DFT results

crystal & space group & system & method & remark & result \\
\hline
strontium ruthenium tin oxide Sr$_3$Ru$_2$SnO$_9$ & P4/mmm, tetragonal & - & MACE-MPA-0 (machine-learned potential) & - & energy of formation -2.0 eV/atom \\
Co$_2$AlPb$_2$ intermetallic & P$\bar{3}$m1, trigonal & - & GGA-PBE & - & volume 20 Å³/atom \\
ordered W$_{0.75}$Mo$_{0.25}$S$_2$ & P$\bar{6}$m2, hexagonal & (0001)-plane biaxial strain: -4.5% & PBE+D3(BJ) & without LO-TO splitting & top optical phonon 483 cm-1 \\
lithium iron nickel oxide Li$_2$FeNi$_3$O$_8$ & R$\bar{3}$m, rhombohedral & (0001)-plane biaxial strain: +0.75% & SevenNet-l3i5 (machine-learned potential) & - & volume 10 Å³/atom \\
potassium chromium selenide KCrSe$_2$ & R$\bar{3}$m, rhombohedral & (0001)-plane biaxial strain: +0.5% & PW91 & - & calculated band gap 0.9 eV \\
In$_2$Al$_2$N$_3$P & Pmm2, orthorhombic & - & MS2 & - & energy of formation -0.5 eV/atom \\
ordered Ta$_{0.5}$Nb$_{0.5}$C & P$\bar{6}$m2, hexagonal & (0001)-plane biaxial strain: -1.6% & LDA & without LO-TO splitting & top optical phonon 722 cm-1 \\
ordered HfS$_{1.5}$Se$_{0.5}$ & - & 2D sheet, ΔL/L$_0$ = +3% along the in-plane direction orthogonal to a shortest lattice vector, other dimensions clamped & GGA-PBE & - & electron affinity 5.0 eV \\